DFT results

Within DFT (PBE), OsSr2H6 [Fm-3m] is found to have a volume per atom of 12.4 A^3/atom. Within DFT (r2SCAN), Cr2NbWO8 [P2] is found to have a volume per atom of 10.6 A^3/atom. Within DFT (r2SCAN), Pa2O5 [R-3m] is found to have a volume per atom of 11.4 A^3/atom. Within DFT (r2SCAN), RhNaAs [P4/nmm] is found to have a volume per atom of 18.9 A^3/atom.